First-principles data

## HfSe3 [P21/m], temperature: 300
r2SCAN+D4 results
share of the heat-carrying phonons' scattering that is by four-phonon collisions at 300 K by the Boltzmann equation in r2SCAN: 12 %
free path beyond which half of the heat is carried at 300 K by the Boltzmann equation in r2SCAN: 39.4 nm

## LaGeBO5 [P3_1, #144]
HSE06 results
calculated least direct gap: 6.10 eV

## Ru3Rh3Ge8 [C2, #5]
r2SCAN, from the Fermi surface results
mean plasma frequency: 2.01 eV

## Li2PtSe2 [Cmc2_1, #36]
r2SCAN results
electronic permittivity: 8.46

## FeRuP4 [P21/c]
r2SCAN results
volume: 13.6 Å³ per atom

## TlBa2PbO6 [R-3]
r2SCAN results
energy of formation: -1.69 eV per atom

## Ti2NCl2 [R-3m, #166]
r2SCAN, from the Fermi surface results
mean plasma frequency: 3.56 eV

## Sr3BC2H [P4/mmm, #123]
HSE06 results
net moment: 0.00 μB per atom

## YBiAl2Se6 [Pm, #6]
an optimally tuned hybrid (PBE-based, with a spin-orbit correction) results
calculated excess of the least direct gap over the band gap, by the optimally tuned hybrid: 0.23 eV

## LaCu4PO [Cmcm, #63]
r2SCAN+rVV10 results
calculated band gap: 0.00 eV

## Li5B4C6 [C2/m, #12]
r2SCAN+rVV10 results
spin polarisation of the current, negative for the minority spin: 0.0 %
root-mean-square Fermi velocity: 5.32 10⁵ m/s
lowest plasma frequency of any direction: 2.13 eV
resistivity times mean free path: 26.8 10⁻¹⁶ Ω m²
resistivity times mean free path, along the best axis: 17.3 10⁻¹⁶ Ω m²
resistivity times mean free path, along the worst axis: 61.1 10⁻¹⁶ Ω m²

## Li2BeSe2 [P-4m2, #115]
HSE06 results
calculated least direct gap: 3.50 eV

## YScS2 [I41/amd]
PBEsol results
density: 4.37 g/cm³
states at Fermi level: 0.50 per eV per atom

## FeSn2 [I4/mcm, #140]
r2SCAN results
net moment: 0.00 μB per atom

## InGaTeO6 [P312, #149]
HSE06 results
energy of formation: -1.29 eV per atom

## KTa3O5F6 [P-6, #174]
r2SCAN results
calculated band gap: 4.41 eV

## Ba2FeH6 [Fm-3m, #225]
r2SCAN results
net moment: 0.00 μB per atom

## Rb2TiMo3O12 [R32]
r2SCAN results
remark: without LO-TO splitting
top optical phonon: 943 cm⁻¹

## NiTe4 [I-4m2, #119]
r2SCAN+rVV10 results
density: 5.90 g/cm³
energy above competing phases: 193 meV/atom
cohesive energy: 2.94 eV/atom
states at Fermi level: 0.31 per eV per atom

## CsCuThSe3 [Cmcm]
r2SCAN+rVV10 results
density: 6.11 g/cm³
energy above competing phases: -73 meV/atom
cohesive energy: 4.79 eV/atom

## NaLiS [Pnma, #62]
r2SCAN+rVV10 results
net moment: 0.00 μB per atom

## NaLi2FeF6 [R3, #146]
r2SCAN+U results
calculated band gap: 4.02 eV

## ScInSe2 [R-3m, #166]
r2SCAN+rVV10 results
density: 5.27 g/cm³
energy above competing phases: 36 meV/atom
cohesive energy: 4.43 eV/atom

## CaPd2Al2 [I4/mmm, #139], wavelength: 633, thickness: 10
PBEsol results
least plasma energy over polarisations: 4.16 eV
ratio of the second-greatest to the greatest of the three principal plasma energies: 1
reflectance at 633 nm: 84 %
plasmonic quality −ε1/ε2 at 633 nm: 2.38
lightness L*: 91
redness a*: -5